formula, symmetry, theory, electronic permittivity by independent particles on HSE06's bands, absorption coefficient at 248 nm on HSE06's bands [per μm]
HgZn2Te3, Cc, HSE06 with independent particles, 7.93, 89.28